DFT results

triclinic CaGe2O5 | r2SCAN | formation energy: -2.32 eV per atom
hexagonal Sc6ZnTe2 in P-62m | HSE06 (remark: doubtful: it includes the strain energy of another functional's geometry) | formation energy: -0.70 eV per atom
monoclinic In4PbGe3Te4 in Pm | HSE06+D3(BJ) (remark: doubtful: it includes the strain energy of another functional's geometry) | formation energy: -0.17 eV per atom
orthorhombic CoNiGe in Pmc21 | PET-OMat-S (machine-learned potential) | formation energy: -0.23 eV per atom